Os impurity in TaN (P6̄m2, #187) (chemical-potential range limited by precipitation of the pure elements or by vacancies forming spontaneously, without other compounds as competing phases) was studied in optB86b-vdW on r²SCAN geometries (remark: the same calculation in r2SCAN missed its lab check), where its Q (V_Ta mechanism, equilibrium, Ta-rich, from the most stable site) equals 6.25 eV and its N-rich equilibrium activation enthalpy of diffusion via V_Ta, with its most stable site as the zero of energy equals 3.58 eV.